HISS predicts that an O vacancy near the interface of amorphous La2O3 on amorphous SiO2 (5.8 Å into the amorphous SiO2 from interface 2, at a site bonded to 2 Si) (remark: one site in one model; shallow levels aren't counted; includes a wider rearrangement of the stack) has a stable charge with the Fermi level at the VBM of amorphous La2O3 of 2 e and a stable charge with the Fermi level at the CBM of amorphous La2O3 of 0.00 e.